the reaction Ru(PhEt)(chd)* + O* → Ru(cyclo[CH2CHCHCHCHCH])(PhEt)* + OH* on Ru(0001) precovered with 7.5 O per nm² (1.59 nm² cell, PhEt: ethylbenzene, chd: 1,3-cyclohexadiene) was studied in harmonic transition-state theory on optB88-vdW//rev-vdW-DF2 (remark: the same calculation in rev-vdW-DF2 missed its lab check on clean surfaces' barriers; may be too fast, as any rise to the separated fragments isn't counted), where its log10 of the forward rate constant in site⁻¹ s⁻¹ at 200 °C and unit coverages equals 5.8, its log10 of the forward rate constant in site⁻¹ s⁻¹ at 300 °C and unit coverages equals 7.1 and its log10 of the forward rate constant in site⁻¹ s⁻¹ at 400 °C and unit coverages equals 8.0.